Calculated properties

crystal & space group & system & functional & result & observed \\
\hline
ReTa3Bi12O28 & #1 & - & HSE06 & density ρ 9.25 g/cm³ & - \\
Nb2HfC3 & #71 & - & r2SCAN & density ρ 9.54 g/cm³; E_compound − E_competing phases 6 meV per atom; E_coh 7.81 eV/atom; N(EF) 0.29 per eV per atom & - \\
SnAl2ZnN4 & #82 & - & r2SCAN & density ρ 5.17 g/cm³; E_compound − E_competing phases 14 meV per atom; E_coh 4.73 eV/atom & - \\
AuZrHfGe3Te & #129 & spin-paired calculation & r²SCAN+rVV10 & density ρ 9.97 g/cm³; E_coh 5.04 eV/atom; N(EF) 0.265 per eV per atom & - \\
WK3O5 & #15 & - & r²SCAN+U & density ρ 3.84 g/cm³; E_compound − E_competing phases 107 meV per atom & - \\
ZrTe2 & P63mc & - & r²SCAN+D4 & density ρ 5.96 g/cm³; E_compound − E_competing phases 7 meV per atom; N(EF) 0.19 per eV per atom & ZrTe2 (P-3m1): density = 6.38 g/cm³ \\
Ti3(BO3)4 & R-3 & - & r²SCAN+rVV10 & density ρ 3.34 g/cm³; E_compound − E_competing phases 111 meV per atom; E_coh 6.75 eV/atom & - \\
ramsdellite titanium dioxide & #62 & - & r2SCAN & density ρ 3.90 g/cm³; E_compound − E_competing phases 57 meV per atom; E_coh 6.72 eV/atom & density = 3.87 g/cm³ (TiO2-R (ramsdellite)); TiO2 (phase not stated): cohesive energy = 458 kcal/mol (experimental atomization energy) \\
Sc2CI2 & #165 & - & r²SCAN+rVV10 & density ρ 5.00 g/cm³; E_compound − E_competing phases 30 meV per atom; E_coh 4.91 eV/atom & - \\
Mo4AlCu2Tl3O16 & #122 & - & r²SCAN+U & density ρ 5.67 g/cm³; E_compound − E_competing phases 30 meV per atom & - \\
Zr3Mg2CaN6 & #164 & - & r2SCAN & density ρ 5.12 g/cm³; E_compound − E_competing phases 15 meV per atom; E_coh 5.92 eV/atom & - \\
CaOsSi2 & Cmcm & - & r2SCAN & density ρ 6.39 g/cm³; E_coh 5.34 eV/atom; N(EF) 0.354 per eV per atom & - \\
Sc18CsC9 & #162 & - & PBEsol & density ρ 2.87 g/cm³; E_compound − E_competing phases 80 meV per atom; N(EF) 0.93 per eV per atom & - \\
RuTiTe & #216 & - & r2SCAN & density ρ 8.08 g/cm³; E_compound − E_competing phases 40 meV per atom; E_coh 5.10 eV/atom & - \\
In3SbSe6 & #12 & - & r²SCAN+rVV10 & density ρ 5.88 g/cm³; E_compound − E_competing phases 26 meV per atom; E_coh 3.25 eV/atom & - \\
Cu7Se4 & #215 & - & LDA & density ρ 7.26 g/cm³; E_compound − E_competing phases 90 meV per atom; N(EF) 0.32 per eV per atom & - \\